Calculated properties

Cr6SnSi (space group R-3) by hybrid DFT (HSE06) => DOS within ~0.4 eV of EF 0.619 states/eV per atom
Ag4In4Se5S3 (space group P1), biaxially strained by -2% in the (001) plane by DFT (PBEsol) => calculated smallest direct gap 0.172 eV
NaCuSe (space group Cmme) by DFT (r2SCAN) (remark: doubtful: it relaxed to a cell whose proportions differ from the given one's by over 8%) => calculated energy band gap 2.07 eV
Ir4Fe (space group C2/m), pressure: 8 GPa by PBEsol+DMFT => largest persistent d-electron local moment in the paramagnet 1.517 μ_B, largest instantaneous d-shell magnetic moment 2.292 μ_B, mass enhancement m*/m 1.969
BaMnP (space group P4/nmm) by v2-sregTM => net magnetic moment μ 0.53 μB per atom
C8H6N2O2Te4 (space group P-1), biaxially strained by -1.5% in the (010) plane by r2SCAN+D3(BJ)+SOC => DOS within ~0.4 eV of EF 0.087 states/eV per atom
Ba3AlO4F (space group I4/mcm) by DFT (PBEsol) => enthalpy of formation -3.01 eV per atom
LaPtAu2 (space group C2/c), pressure: 1.5 GPa by DFT (PBEsol) => calculated energy band gap 0.00 eV
ZnNi2Br6 (space group P-31m), in the unit cell of CdNi2Br6 by r2SCAN+rVV10 => Voigt–Reuss–Hill shear modulus 12.07 GPa, Young's modulus E in the Hill approximation 29.75 GPa, second-order elastic constant C11 70.10 GPa, second-order elastic constant C12 20.61 GPa, second-order elastic constant C13 3.95 GPa, second-order elastic constant C33 16.18 GPa
SnZrTiSe6 (space group Cm) by r2SCAN+rVV10 => ⟨d⟩ from the Sn site to its 6 NNs 2.705 Å
Ga5PAs3Sb (space group Imm2) by HSE12s+SOC => V/N 23.5 Å³ per atom
Mn6NiBi2 (space group P-62m) by hybrid DFT (HSE06) (remark: doubtful) => spin polarization P close to the Fermi level 20.31 %
Cd3SnHgSe5 (space group R3m) by DFT (r2SCAN) => mass density 7.285 g/cm³, mean nearest-neighbour (NN) spacing 2.849 Å, cell parameter a 4.077 Å, lattice parameter c 49.93 Å, ⟨d⟩ from the Hg site to its 6 NNs 2.911 Å
In2SbAs (space group P-6m2), pressure: 1 GPa by r2SCAN-L => DOS within ~0.4 eV of EF 0.442 states/eV per atom
In3Al2PSb4 (space group C2), biaxially strained by -3% in the (001) plane by hybrid DFT (HSE06) => cell parameter a 13.46 Å, lattice parameter b 6.063 Å, lattice parameter c 9.911 Å, mass density 5.189 g/cm³, mean nearest-neighbour (NN) spacing 2.557 Å, shortest Sb nearest-neighbour distance 2.638 Å
Sr6LiMgIn4 (space group C2/m), -1.5% strain along the [100] axis, no transverse cell relaxation by hybrid DFT (HSE06) => DOS within ~0.4 eV of EF 0.603 states/eV per atom
TaVO5 (space group Pmc21) by DFT (r2SCAN) => mass density 4.804 g/cm³, mean nearest-neighbour (NN) spacing 1.773 Å, cell parameter a 3.398 Å, lattice parameter b 11.94 Å, lattice parameter c 5.315 Å, ⟨d⟩ from the V site to its 5 NNs 1.830 Å
Fe2Ni9Sn (space group P4/mmm) by PBEsol+SOC => net magnetic moment μ 0.83 μB per atom
HfZrS2Se2 (space group C2/m) by r2SCAN+rVV10 (remark: doubtful: it includes the strain energy of another functional's geometry) => enthalpy of formation -1.72 eV per atom
Pt5Ni7 (space group Cm) by SevenNet-0 (machine-learned potential) (remark: without LO-TO splitting) => maximum zone-center phonon frequency (no LO-TO splitting) 260 cm⁻¹
Cs2Te5 (space group C2/m), in the unit cell of Rb2Te5 by HSE12s => calculated energy band gap 1.04 eV
TiPt2Al (space group P4/mmm), biaxially strained by -1% in the (001) plane by DFT (PBEsol) (remark: without LO-TO splitting) => maximum zone-center phonon frequency (no LO-TO splitting) 352 cm⁻¹
CdPtF6 (space group P-31c), on the lattice of ZnPtF6 by DFT (r2SCAN) => mean nearest-neighbour (NN) spacing 1.961 Å, ⟨d⟩ from the Cd site to its 6 NNs 2.194 Å
Pb3Cu2Zn2P4 (space group P-3m1) by AM05 (remark: doubtful: it includes the strain energy of another functional's geometry) => enthalpy of formation -0.07 eV per atom